Calculated properties

Q: What does PET-OMat-S (machine-learned potential) give for orthorhombic NiLa5Te2 in Pbam?
A: The volume per atom is 30.8 Å³ per atom.